[DFT-HSE06] Zn₄HgSe₂Te₃ (#160): E_f = -0.59 eV/atom
[PET-OMAD-S+D3(BJ) (machine-learned potential)] Al₄GaSb₅ (#160): E_f = -0.04 eV/atom